Calculations on the reaction Si-O + H2O → Si-OH + H-O of one molecule with one Si-O bond in SiO₂ glass (at one 1.63 Å bond picked as typical, with the attacked Si bonded to 4 O, and the leaving O to 2 Si at an angle of 142° to the bond) with r2SCAN+rVV10 (remark: this method missed its lab check on reaction energies; a learned potential made the glass) yield a ΔG_rxn (25 °C, each gas at 1 bar) of 0.85 eV, a ΔG_rxn (400 °C, each gas at 1 bar) of 1.45 eV and a ΔG_rxn (900 °C, each gas at 1 bar) of 2.21 eV.